Calculated properties

yttrium tantalum silicide Y2Ta3Si4 [P2_1/c, #14] / DFT-r2SCAN / mean interband ε2 from 800 to 2500 nm 30
platinum rhodium selenide Pt2RhSe6 [C2/m, #12] / r2SCAN+rVV10 / mean interband ε2 from 800 to 2500 nm 21
InTa5S8 [C2/m] / DFT-r2SCAN / mean interband ε2 from 800 to 2500 nm 14
Nb3MoGa2C2 [P3m1] / DFT-r2SCAN / mean interband ε2 from 800 to 2500 nm 31
Hf2Ir5Pt intermetallic [Pbam, #55] / DFT-r2SCAN / mean interband ε2 from 800 to 2500 nm 36
Zr2Cu2Si2AsP [P4mm] / DFT-r2SCAN / mean interband ε2 from 800 to 2500 nm 25
Mg4HfPt15 [P4/mmm] / DFT-r2SCAN / mean interband ε2 from 800 to 2500 nm 40
CaYZnIn intermetallic [P4mm, #99] / DFT-r2SCAN / mean interband ε2 from 800 to 2500 nm 22
tantalum iron boride Ta7Fe3B8 [P6/mmm, #191] / DFT-r2SCAN / mean interband ε2 from 800 to 2500 nm 41
yttrium scandium molybdenum carbide YScMo2C3 [Cm, #8] / DFT-r2SCAN / mean interband ε2 from 800 to 2500 nm 28
MgAg4Sb2 [R-3m] / DFT-r2SCAN / mean interband ε2 from 800 to 2500 nm 13
LaSnTe [P4/nmm] / r2SCAN+rVV10 / mean interband ε2 from 800 to 2500 nm 9.5